1. 4H-carborundum, Pt_Si center, 4H polytype, charge 0, spin 1, on the hexagonal site of Si, about Cs symmetry, nucleus: C with 4 Si at 1.88 to 1.89 Å, 4.75 Å from the atom with the most spin, mean of 2 alike: HSE06 (remark: the ground state is unsure) isotropic ¹³C hyperfine coupling constant 6.54 MHz, b(¹³C) (where A∥ = a + 2b) 1.07 MHz, Voronoi spin population of the atom 0.019 electrons, Ns↑ − Ns↓ in the atom's PAW sphere 0.002 electrons, p-orbital spin population in the atom's PAW sphere 0.011 electrons